r2SCAN meta-GGA predicts that ZrTa3B4 [Pmm2] has a formation energy from the elements of -0.8 eV per atom. r2SCAN meta-GGA predicts that HgZn3Se2Te2 [Pm] has a formation energy from the elements of -0.6 eV per atom.